First-principles data

At the r2SCAN+U level, tokyoite (Ba2MnV2O8(OH)) shows a formation enthalpy of -2.64 eV atom⁻¹. According to DFT (r2SCAN), ZrRu5Ga4 (P4/mmm, tetragonal) has a formation enthalpy of -0.40 eV atom⁻¹. At the DFT (r2SCAN) level, ZrTi3Ni2 (C2/m) shows a formation enthalpy of -0.21 eV atom⁻¹. According to r2SCAN+rVV10, C18H18FNO (P-1) has a formation enthalpy of -0.14 eV atom⁻¹. According to r2SCAN+rVV10, C10H4AgN2S8 (Pnnm, orthorhombic) has a formation enthalpy of 0.30 eV atom⁻¹. According to DFT (r2SCAN), Na4BiIn3S8 (R-3m, rhombohedral) has a formation enthalpy of -1.03 eV atom⁻¹. At the DFT (r2SCAN) level, Na2CaEuF8 (I-4m2, tetragonal) shows a formation enthalpy of -3.39 eV atom⁻¹. According to DFT (r2SCAN), Pd6Cu5Ge (Immm) has a formation enthalpy of -0.25 eV atom⁻¹. According to r2SCAN+rVV10, RbTlAgCl6 (C2) has a formation enthalpy of -1.12 eV atom⁻¹. According to DFT (r2SCAN), ordered RuAs1.5P0.5 (Pm, monoclinic) has a formation enthalpy of -0.50 eV atom⁻¹. At the DFT (r2SCAN) level, Ba5Ga2Al3Sn (P-6m2, hexagonal) shows a formation enthalpy of -0.54 eV atom⁻¹. According to r2SCAN+U, Sr3Cr2O8 (P1, triclinic) has a formation enthalpy of -2.67 eV atom⁻¹.